DFT results

TiN(111), with a full layer of O in the places of the next N, and H on one O in three was studied in r²SCAN+rVV10 (remark: an idealized termination), where its work function φ equals 3.5 eV.
Within DFT (r2SCAN), a Ru substitutional on Zr in ZrO2 (zirconium dioxide) [P42/nmc] is found to have a Bader charge on Ru for defect charge state q = +4 of 2.28 e, a Bader charge on Ru for defect charge state q = +2 of 2.28 e, a Bader charge on Ru for defect charge state q = +1 of 2.19 e, a Bader charge on Ru for defect charge state q = -1 of 1.56 e and a Bader charge on Ru for defect charge state q = -4 of 0.38 e.
Within r²SCAN+rVV10, wurtzite AlN alloyed with Be and Si at 12.5% and 12.5% of the cation sites, respectively (zero pressure, one Al36Be6Si6N48 SQS) (remark: this method missed its lab check) is found to have a squared thickness-mode coupling factor k_t² of 4.5 %.
Within scalar-relativistic CCSD(T), a two-atom system of uncharged Zn and Sn in free space (lowest-energy electronic solution found, vs. two non-interacting atoms) (remark: not checked against measurements) is found to have a V(r = 2.4 Å) of -0.388 eV.
Within r²SCAN on HSE06 geometries, interstitial Y in diamond cubic silicon (charge 0, spin 3/2, about Td symmetry, nucleus: Si with 4 Si at 2.33 to 2.50 Å and 1 Y at 2.84 Å, 2.84 Å from the atom with the most spin, mean of 6 alike) (remark: the ground state is unsure; probably depends on the cell's size) is found to have a spin density integrated over the atom's Voronoi cell of 0.133 electrons.
Within r²SCAN-D4//ωB97X-D3(BJ), the electron-induced ion-pair dissociation of gaseous GaH(OH2) into H2O⁺ and GaH⁻ (remark: not checked against measurements) is found to have a 0 K thermochemical limit for the reaction of 12.36 eV.
Within HSE06 ΔSCF on r²SCAN+rVV10 geometries, a Si atom (in SiH2; bonded to 2 H, and to Si and Ge of the surface) of reacted SiH2 (inserted into a surface Ge-Si bond) on Si0.5Ge0.5(100)-(2×1) slab whose dimer atoms each carry one H (at a coverage of 0.82/nm²) (remark: its lab check passed, but had no case like this; one random arrangement of the alloy; other products may be lower) is found to have a binding energy E_b of the silicon 2p3/2 level with respect to the vacuum level of the surface without adsorbates (calibrated to one measured line) of 104.48 eV and a ΔBE(Si 2p3/2) vs. the substrate peak of 0.48 eV.
Within DFT (PBEsol), the Σ53 (950)[001] symmetric tilt grain boundary in bcc Mo (remark: the same calculation in r2SCAN missed its lab check) is found to have a grain boundary energy of 2.163 J/m2.